{"formula": "clean α-Al2O3(0001) slab", "case": "surface O atom (bonded to 2 Al, and to C of the adsorbate; 0.1 Å above the adsorbate-free surface's top heavy atom) beside intact adsorbed hexafluorobutadiene, coverage 0.73 per nm²", "xc": "HSE06 ΔSCF on r²SCAN+rVV10 geometries", "remark": "its lab check passed, but had no case like this", "O 1s binding energy (referenced to the vacuum level of the adsorbate-free surface, calibrated to one measured line) [eV]": 537.89, "oxygen 1s core-electron binding energy shift (ΔCEBE) from the same level in the substrate [eV]": 2.65}